compound & space group & system & theory & remark & result \\
\hline
amorphous SiO2 with 4.1 OH per nm² & - & reaction O-H* + HfCp(OMe)3 → O-Hf(C5H5)(OMe)2* + MeOH (HfCp(OMe)3 = (cyclopentadienyl)trimethoxohafnium) at a full inhibitor layer of acetic acid (bound by AcOH + OH* → C2H3O2* + H2O; 3.4 per nm²), less one molecule per cell,, 1.45 nm² cell, gas at 10 Pa & transition-state theory on optB88-vdW//r2SCAN+rVV10 & not checked against measurements; one patch of a glass that a learned potential made; the slab has a lower form; with estimated vibrations & log10 of the net rate per site in s⁻¹ at 150 °C, ignoring competing reactions 4.1; log10 of the net rate per site in s⁻¹ at 250 °C, ignoring competing reactions 3.2; log10 of the net rate per site in s⁻¹ at 350 °C, ignoring competing reactions 2.0 \\
alpha-Al$_2$O$_3$ & - & substitutional La on the Al site (La$_{\mathrm{Al}}$), charge 0, atom: Al with 6 O at 1.89 to 1.94 Å, 3.1 Å from the defect & r2SCAN ΔSCF & such values missed their lab check, which had only other elements & Al 2p core-level shift (CLS) referenced to the ideal bulk crystal -0.25 eV; initial-state contribution to the Al 2p core-level shift relative to the perfect crystal -0.23 eV; ΔE$_B$(Al 2p) due to final-state effects (vs. the pristine host) -0.02 eV \\
low-density amorphous InGaZnO$_4$ (mass density 5.24 g/cm³) containing an O_i defect & - & at a site where it rests at charge 0 as a peroxide ion, with O bonded to In at 2.18 Å, In at 2.21 Å, and O bonded to Ga at 1.96 Å, In at 2.22 Å, Fermi level at the conduction band minimum, against ½O2 & HISS & a learned potential made the glass; not checked against measurements, and a related check on crystals missed; one site in one model & E^f (q = 0) 0.53 eV; E^f (q = -2) -2.88 eV \\
reaction CH$_3$NCH$_2$(a) → CH$_2$NCH$_2$(a) + H(a) on PtSi(011), Si termination, b < a < c axis convention & - & - & harmonic transition-state theory on r2SCAN+rVV10//rev-vdW-DF2 & the same calculation in rev-vdW-DF2 missed its lab check on barriers; the barrier may be too low, as DFT didn't follow the whole path & lg(k$_{fwd}$/s⁻¹) at 200 °C -0.1; lg(k$_{fwd}$/s⁻¹) at 300 °C 2.0; lg(k$_{fwd}$/s⁻¹) at 400 °C 3.5; log10 of the reverse rate coefficient in s⁻¹ per surface site at 300 °C, for unit coverages of the reacting species 4.0; log10 of the reactive sticking coefficient at 300 °C 0.0 \\
neutral Co atom interacting with a neutral Sn atom in vacuum & - & lowest electronic state found, relative to the separate atoms & scalar-relativistic r2SCAN & not checked against measurements & two-body interaction energy at 0.3 Å separation 8479.0 eV; two-body interaction energy at 0.35 Å separation 5715.4 eV; two-body interaction energy at 0.4 Å separation 3985.4 eV; two-body interaction energy at 0.45 Å separation 2876.4 eV; two-body interaction energy at 0.5 Å separation 2077.3 eV; two-body interaction energy at 0.6 Å separation 1098.4 eV \\
e + HfCl$_2$Br$_2$ → Cl + HfClBr$_2$+ + 2e (dissociative ionization, gas phase) & - & - & PBE0-D3(BJ)//ωB97X-D3(BJ) & not checked against measurements & reaction threshold energy from thermochemistry at 0 K 12.79 eV \\
wurtzite AlN with Sr on 8.33% of the cation sites and Si on 8.33% of the cation sites & - & stress-free, one quasi-random Al40Sr4Si4N48 cell, single domain & DFT-r2SCAN & the same calculation in r2SCAN+rVV10 missed its lab check & piezoelectric strain constant d$_{33}$ 4.9 pm/V; piezoelectric strain constant d$_{31}$ -2.1 pm/V; piezoelectric strain constant d$_{15}$ -3.8 pm/V; effective d33,f of a film clamped by its substrate, along c 3.60 pm/V \\
cubic In$_2$O$_3$ & - & N–Si complex (N$_{\mathrm{O}}$–Si$_{\mathrm{In}}$), charge +1, spin 1/2, on the In site with 6 O at a mean 2.19 Å, about C1 symmetry, nucleus: O with 4 In at 2.16 to 2.18 Å, 2.77 Å from the atom with the most spin & DD-PBE0 on HSE06 geometries & this charge is never the stable one & isotropic ¹⁷O HFCC -8.79 MHz; axial component of the ¹⁷O hyperfine tensor, (A∥ − A$_{iso}$)/2 -4.63 MHz; quadrupolar coupling constant χ of oxygen-17 1.12 MHz; local spin population from Voronoi analysis 0.025 electrons \\
cubic BN & - & missing B atom (v$_{\mathrm{B}}$), charge -1, spin 1, about Cs symmetry, nucleus: N with 4 B at 1.56 to 1.59 Å, 2.45 Å from the atom with the most spin, mean of 4 alike & DD-PBE0 on HSE06 geometries & - & isotropic part of the nitrogen-14 hyperfine tensor 3.63 MHz; nitrogen-14 anisotropic hyperfine parameter (A∥ − a)/2 1.24 MHz; ¹⁴N nuclear quadrupole coupling constant 0.13 MHz; local spin population from Voronoi analysis 0.038 electrons \\
bcc Mo(110) / 3 atomic planes of N-terminated rock-salt TiN(111) / fcc Cu(111) junction & - & listed from the bottom up, matched at 10:9:12 surface cells, strained by up to 1.9%, each crystal's close-packed rows turned from the last one's by 0° then 29° & DFT-r2SCAN & an idealized interface & σ$_{Bader}$(Mo, bottom) 10.2 e/nm²; net Bader charge per unit area of the TiN -14.8 e/nm²; Bader charge transfer per unit area, top Cu (positive when this Cu donates electrons) 4.5 e/nm² \\
H$_2$O$_2$ on Si$_{0.5}$Ge$_{0.5}$(100)-(2×1):H, one H on every dimer atom & - & coverage 0.82 per nm², reacted: split into 2 × OH (on Si), 1 O-O bond opened & r2SCAN+rVV10 & not checked against measurements; one random arrangement of the alloy; other products may be lower & energy change on reactive adsorption of the gas-phase molecule (negative if exothermic) -5.35 eV \\
4H-SiC & P63mc & Cr on Si's site, on the quasi-cubic site of Si, net spin 2 μB at charge 0 and 3 μB at charge -1 & DD-r2SCAN & such values missed their lab check & emission FWHM at 0 K for electron capture in charge state 0 0.42 eV; FWHM at 0 K of the luminescence from hole capture by a centre of charge -1 0.41 eV \\
atomic N adsorbed on fluorinated anatase TiO2(101), with 5.2 terminal F and 5.2 bridging F per nm² & - & coverage 0.86 per nm² & rev-vdW-DF2//r2SCAN+rVV10 & not checked against measurements; a bond of the surface opens & binding energy to the surface (negative if bound) -1.42 eV; adsorption energy relative to ½ N$_2$ 3.74 eV \\
aqueous-phase reaction of F⁻ with SiH$_3$–OSiH$_3$ (HSQ cluster model) that breaks the Si–O bond & - & 3 further explicit waters, etchant at 1 mol/L, associative path & LC-ωPBE-D3(BJ)/SMD//B3LYP-D4 & this method missed its lab check; the change with temperature is unreliable; rough, as its top isn't a saddle & log₁₀(k$_{TST}$/s⁻¹) per bond (80 °C, [etchant] = 1 M) 0.2 \\
amorphous HfO$_2$ surface bearing 6.7 OH groups per nm² & - & reaction OH* + benzotriazole → C6H4N3* + H2O, 1.19 nm² cell, gas at 10 Pa & transition-state theory on r2SCAN+rVV10 & not checked against measurements; one patch of a glass that a learned potential made; other bonds change too & Arrhenius activation energy for product desorption into the gas phase at 250 °C 1.84 eV; log10 A (s⁻¹) for desorption of the gaseous product at 250 °C 16.8; log10 of the rate coefficient for desorption of the gaseous product in s⁻¹ at 250 °C -0.9 \\
C$_6$H$_6$ adlayer on the W(110) surface & - & 1.78 nm² cell & rev-vdW-DF2 & - & Φ at 0.6 adsorbates per nm² 4.53 eV; q$_{Bader}$ per adsorbate (average, 0.6 nm⁻²) -0.94 e; Φ at 1.1 adsorbates per nm² 4.14 eV; q$_{Bader}$ per adsorbate (average, 1.1 nm⁻²) -1.02 e; Φ at 1.7 adsorbates per nm² 3.78 eV; q$_{Bader}$ per adsorbate (average, 1.7 nm⁻²) -1.07 e \\
decomposition of surface-bound HCOOH to surface-bound CHOH and O on Mo(110) with 7.1 coadsorbed F atoms per nm² & - & 1.12 nm² cell & harmonic transition-state theory on rev-vdW-DF2 & this method missed its lab check on clean surfaces' barriers; the layer rearranges into a higher form than its reference, and a lower one may exist; the barrier may be too high, as the path starts above the reactants' lowest state & lg(k$_{fwd}$/s⁻¹) at 200 °C 8.4; lg(k$_{fwd}$/s⁻¹) at 300 °C 9.3; lg(k$_{fwd}$/s⁻¹) at 400 °C 9.9; log10 of the reverse rate coefficient in s⁻¹ per surface site at 300 °C, for unit coverages of the reacting species 2.4 \\
NiAl & Pm-3m, cubic & under a constant hydrostatic pressure of 4 GPa, in tension along [100], other stresses relaxed, stress and strain counted from the hydrostatic state & DFT-r2SCAN & past the first instability in r2SCAN & enthalpy change ΔH at a tensile strain of 55% 713.9 meV/atom; enthalpy change ΔH at a tensile strain of 57.5% 781.0 meV/atom; enthalpy change ΔH at a tensile strain of 60% 848.8 meV/atom; enthalpy change ΔH at a tensile strain of 62.5% 916.8 meV/atom; enthalpy change ΔH at a tensile strain of 65% 984.8 meV/atom; enthalpy change ΔH at a tensile strain of 67.5% 1051.6 meV/atom \\
gaseous Me-amd & - & name: the neutral radical of the N,N'-dimethylacetamidinato ligand & r2SCAN-D4//ωB97X-D3(BJ) & not checked against measurements & VIE 8.95 eV; first adiabatic ionization energy (cation relaxes to a rearranged structure) 8.26 eV; vertical electron affinity (VEA) 1.36 eV; anion VDE 1.69 eV \\
NH$_2$/NH-terminated amorphous Si$_3$N$_4$ (4.3 NH$_2$/nm², 4.3 NH/nm²) & - & reaction N-H* + SiPh(OMe)3 → N-SiPh(OMe)2* + MeOH (SiPh(OMe)3 = trimethoxy(phenyl)silane), 1.16 nm² cell & ωB97M-V//r2SCAN+rVV10 & r2SCAN+rVV10 missed its lab check on barriers; its edge-sharing tetrahedra may be unusually reactive; one patch of a glass that a learned potential made; the slab has a lower form & transition-state energy referenced to the reactants at infinite separation 0.36 eV \\
SrNi$_2$Sb$_2$ & I4/mmm, tetragonal & r2SCAN structure & PBEsol + Boltzmann transport with a constant mean free path & the same calculation in r2SCAN missed its lab check & ordinary R$_H$ at 295 K (H ∥ a, low-field limit, negative if electron-like) 2.21 ×10⁻¹⁰ m³/C; low-field ordinary R$_H$ (295 K, H ∥ c) 0.022 ×10⁻¹⁰ m³/C; ordinary R$_H$ at 295 K (low-field limit, directional average, negative if electron-like) 1.48 ×10⁻¹⁰ m³/C \\
bare Ir(111) & - & Cl atom (bonded to 3 Ir of the surface; one of 2 alike) of the adsorbed product of the step MoO2Cl* → MoO2* + Cl* (earlier: MoO2Cl2 dissociates at its bond to Cl), coverage 0.98 per nm² & r2SCAN ΔSCF on r2SCAN+rVV10 geometries & not checked against measurements; the product may have lower forms & Cl 2p3/2 core-level shift (CLS) from Cl bound to Mo in gas-phase MoO$_2$Cl$_2$ after conversion to the vacuum scale by adding the adsorbate-free surface's work function -2.28 eV; ΔBE_initial(Cl 2p3/2) vs. Cl bonded to Mo in MoO$_2$Cl$_2$(g), with Φ of the adsorbate-free surface added 1.04 eV; final-state component ΔE$_{final}$ of the Cl 2p3/2 shift from Cl bonded to Mo in MoO$_2$Cl$_2$ gas, after addition of the work function of the surface without adsorbate -3.32 eV \\
RhSi & Pnma, orthorhombic & off-center B_Rh & RPBE + defect scattering theory & not checked against measurements; only the initial slope, as a whole at.% may add far less & Tr(Δρ$_0$)/(3c) (c → 0) 167 μΩ cm per at.% \\
otherwise H-terminated Si(001)-(2×1) & - & reaction GeH3* + H* → GeH2* + H2(g) (elimination from an adsorbed fragment; the group's H leaves with the other site's H, and its Ge atom bonds to that site) at the two atoms of one dimer (Si-GeH3 and Si-H), 2.36 nm² cell & r2SCAN+rVV10 & the saddle may be that of another motion & transition-state interatomic distance of the H–H bond made in the reaction 0.75 Å; d(Ge–Si) at the TS (bond formed) 3.62 Å; TS bond length of the Ge–H bond that is cleaved 3.18 Å; TS bond length of the Si–H bond that is cleaved 3.02 Å; lower bound on the size of the imaginary frequency along the reaction coordinate at the TS 35 1/cm \\
amorphous indium gallium zinc oxide with an atomic ratio of In:Ga:Zn = 4:1:1 & - & O atom (bonded to 4 In; 2.80 Å from the defect) at an O vacancy holding two H (charge +2; as one H on metal and a hydroxyl; the missing O was bonded to 4 In; nearest metals In at 2.1 Å, In at 2.2 Å, In at 2.3 Å, In at 2.7 Å and In at 3.6 Å) & LAK on r2SCAN geometries & such values missed their lab check; a learned potential made the glass; includes a lasting rearrangement of the glass; the sign means little, as η is near 1 & ¹⁷O QCC (C_Q) 3.70 MHz \\
Pca2_1 Hf$_{0.5}$Zr$_{0.5}$O$_2$ (001) slab in vacuum (6 cation layers) & - & polar axis c, Hf and Zr in alternate planes, with 1 × (O replaced by NH) on each face per 26 Å² cell, faces named by its polarization as cut & r2SCAN+rVV10 & not checked against measurements; the film left that phase as it relaxed, and what it became depends on the search & mean bond distance to the cations for 2-coordinate NH on the negatively polarised face 2.12 Å; mean Bader charge of μ_2-NH on the face at the negative end of the polarization -1.17 e; mean cation–O bond length for 2-coordinate O on the negatively polarized surface 2.03 Å; average Bader charge of 2-fold cation-coordinated oxygen at the negatively polarized surface -1.29 e; mean cation–O bond length for 3-coordinate O on the negatively polarized surface 2.05 Å; average Bader charge of 3-fold cation-coordinated oxygen at the negatively polarized surface -1.28 e \\
P42/nmc tetragonal HfO$_2$, Mn on 9.38% of cation sites, compensating O vacancies on 4.69% of O sites & - & stress-free, one quasi-random Hf29Mn3O61 cell & r2SCAN+rVV10 & the tetragonal cell is distorted, and is tetragonal only on average & unit-cell volume per cation site 32.68 Å^3; spin-only net moment per cell, calculation started from ferromagnetic alignment 15 Bohr magnetons \\
C & Fd-3m & Mo on C's site, charge -1, 1 unpaired electron, no free-carrier scattering & HSE06 (partly with r2SCAN force constants) + T-matrix and Boltzmann transport & the same calculation in r2SCAN missed its lab check on dopants that give free carriers; leaves out scattering by the defect's spin or reorientation; rough, as its electronic state depends on the k-points; the force constants are rough & k$_L$ (300 K, defect conc. 1e17 cm⁻³) 2580 W/(m·K); k$_L$ (300 K, defect conc. 1e18 cm⁻³) 2370 W/(m·K); phonon thermal conductivity at 300 K and a defect density of 1 × 10¹⁹ cm⁻³ 1570 W/(m·K); lattice heat conductivity for 1 × 10²⁰ defects per cubic centimetre at 300 K 505 W/(m·K) \\
CH$_2$C(C)C* dissociation to CHC(C)C* + H* at the (111) surface of nickel & - & - & rev-vdW-DF2 & this method missed its lab check & E$_a$ from the adsorbed reactant 0.95 eV \\
P42/nmc tetragonal Hf$_{0.5}$Zr$_{0.5}$O$_2$, Zn on 9.38% of cation sites, compensating O vacancies on 4.69% of O sites & - & stress-free, one quasi-random Zr15Hf14Zn3O61 cell & r2SCAN+rVV10 & not checked against measurements; the tetragonal cell is distorted, and is tetragonal only on average & shortest edge length of the pseudo-cubic unit cell 5.061 Å; second-longest pseudocubic lattice parameter 5.108 Å; longest edge of the pseudocubic cell 5.123 Å \\
TiN & Fm-3m, cubic & free-standing [111] nanowire (d = 0.48 nm), 14 atoms per repeat, as Ti7N7 & RPBE on rescaled r2SCAN geometries & this method missed its lab check on elements' work functions & work function 3.13 eV \\
Ir(111) under a methylated silica monolayer that faces it with 2 metal-bound oxygens and 2 hydroxyl groups per Si8O12 cell & - & a model of a low-k dielectric & r2SCAN+rVV10 & an idealized interface & shortest Ir···H contact 2.54 Å; shortest Ir···O contact 2.08 Å; shortest Ir···Si contact 3.38 Å; work function including the monolayer's own dipole 3.95 eV; Bader charge of the monolayer per cell -1.12 e \\